Formula	Symmetry	System	observed	Theory	Remark	Result
FeTlO3	R-3	+0.75% shear strain between [1-100] and [11-20]	-	HSE06 hybrid DFT	-	net moment 0.01 μB per atom
La4Ni3PdO10	P-1	-	-	HSE06 hybrid DFT	-	energy of formation -2.47 eV per atom
Pb2In	I4/mmm	-	-	HSE06 hybrid DFT	-	calculated band gap 0.00 eV
Co4AsP3Se4	Cm	-	-	PBEsol+DMFT	-	largest lasting moment of a d shell in the paramagnet 0.066 μB; largest instantaneous moment of a d shell 1.324 μB; mass enhancement of the quasiparticles 1.166
YSnGe	P63/mmc	-	-	r2SCAN meta-GGA	-	energy of formation -0.39 eV per atom
Pt2Cr	Immm	-	-	HSE06 hybrid DFT	not the ground state; doubtful	volume 13.8 Å³ per atom
GaRhNbLi	F-43m	-	-	r²SCAN0	-	volume 13.9 Å³ per atom
PbHfSiO5	C2/c	on the lattice of CaHfSiO5	-	GGA-PBEsol	-	hole mass (harmonic mean over directions) 1.034 m_e
C10H8N2S2	P21/c	P = 1.5 GPa	-	DSH	-	calculated smallest direct gap 4.943 eV
Zr2Au2C	R-3m	-	-	MACE-MPA-0 (machine-learned potential)	-	shear modulus (Hill average) 48.31 GPa; Young's modulus (Hill average) 128.4 GPa; elastic constant C11 184.2 GPa; elastic constant C12 78.08 GPa; elastic constant C13 97.59 GPa; elastic constant C33 216.6 GPa
Sb5Se2	I4/mmm	-	-	optPBE-vdW	doubtful	density of states within about 0.2 eV of the Fermi level 0.553 states/eV per atom
Zr2HfS5Te	P1	(001) plane strained biaxially by -2%	-	r²SCAN+D3(BJ)	-	volume 23.7 Å³ per atom
Hg5ZnS2Te4	P3m1	-	-	SOGGA	-	volume 29.9 Å³ per atom
Ni5Fe3	R-3m	(0001) plane strained biaxially by +1.6%	-	PBEsol+DMFT	-	largest lasting moment of a d shell in the paramagnet 2.054 μB; largest instantaneous moment of a d shell 2.492 μB
Sr2Mg2ZnIn3Si4	Cm	-	-	r2SCAN meta-GGA	-	volume 22.8 Å³ per atom
Rh3CaSi2	P6/mmm	-	-	RPA@r²SCAN	-	energy of formation -0.83 eV per atom
Ga5Sr5Si	P-6m2	-	-	r2SCAN meta-GGA	-	density 4.631 g/cm³; mean distance to the nearest neighbour 3.024 Å; lattice constant a 5.694 Å; lattice constant c 10.41 Å; mean distance from the Si site to its 5 nearest neighbours 3.316 Å
PtP	R-3m	(0001) plane strained biaxially by -1.5%	-	r2SCAN meta-GGA	-	density of states within about 0.2 eV of the Fermi level 0.535 states/eV per atom; mean Fermi velocity 6.060 10⁵ m/s; energy relative to the unstrained cell 4.586 meV/atom; mean in-plane stress, positive in tension -2.688 GPa
Au3Sc5	P4/mmm	-	-	MACE-MPA-0 (machine-learned potential)	-	shear modulus (Hill average) 27.83 GPa; Young's modulus (Hill average) 71.56 GPa; elastic constant C11 102.2 GPa; elastic constant C12 50.17 GPa; elastic constant C13 45.16 GPa; elastic constant C33 53.10 GPa
ordered Cd0.2Hg0.8Se	I-4	(001) plane strained biaxially by -3%	-	PET-MAD-S 1.6+D3(BJ) (machine-learned potential)	-	energy relative to the unstrained cell 4.940 meV/atom; mean in-plane stress, positive in tension -0.977 GPa
C5H11NO2	P21/c	P = 4 GPa	-	r²SCAN+D3(BJ)	without LO-TO splitting	top optical phonon 3557 cm⁻¹
LaYSbBi	R3m	-1% uniaxial deformation along [11-20]	-	HISS+SOC	-	density of states within about 0.2 eV of the Fermi level 0.106 states/eV per atom
MoErN2	R-3m	-	-	PBEsol+SOC	not the ground state	net moment 0.59 μB per atom
Nb	-	-	-	MS1	-	density of states within about 0.2 eV of the Fermi level 1.522 states/eV per atom; mean Fermi velocity 5.642 10⁵ m/s
V2Bi3ScO9	C2/m	-	-	GGA-PBEsol	-	density 8.160 g/cm³; mean distance to the nearest neighbour 1.991 Å; lattice constant a 16.84 Å; lattice constant b 5.473 Å; lattice constant c 4.065 Å; β of the conventional cell 94.41 °
SnHfSe4	C2/m	-	-	r²SCAN+D3(BJ)	-	energy of formation -0.94 eV per atom
BiIn2S4	Imma	+4.5% uniaxial deformation along [010]	-	r2SCAN meta-GGA	-	energy relative to the unstrained cell 3.829 meV/atom; uniaxial stress, positive in tension 1.109 GPa
SrGeF6	Fm-3m	-	-	SCAN	doubtful	hole mass (harmonic mean over directions) 6.546 m_e
Pt2Pu	Fd-3m	-	a = 7.652 Å (cubic Laves phase (MgCu2 type))	GGA-PBEsol	-	density 19.19 g/cm³; mean distance to the nearest neighbour 2.842 Å; lattice constant a 7.601 Å; mean distance from the Pt site to its 6 nearest neighbours 2.687 Å
Zr2VMnGe2	P-4m2	-	-	r2SCAN meta-GGA	doubtful	elastic constant C13 66.35 GPa; elastic constant C33 258.7 GPa; elastic constant C44 82.35 GPa; largest spin moment on one atom 3.357 μB; orbital moment of the most magnetic element 0.009 μB; Poisson's ratio (Hill average) 0.250
Sc6Se5	C2/m	-	-	WC	-	density of states within about 0.4 eV of the Fermi level 0.586 states/eV per atom
Al3B4N6As	R3m	(0001) plane strained biaxially by -0.8%	-	TPSS	-	volume 8.9 Å³ per atom